Calculated properties

Crystal & Symmetry & Functional & Remark & Energy of mixing from Zn3InAlSe6 and Zn3InAlS6 in the R3 structure [meV/atom] \\
\hline
AlInZn3Se3S3 & P1 & r²SCAN+D4 & doubtful: it includes the strain energy of another functional's geometry & 3.006 \\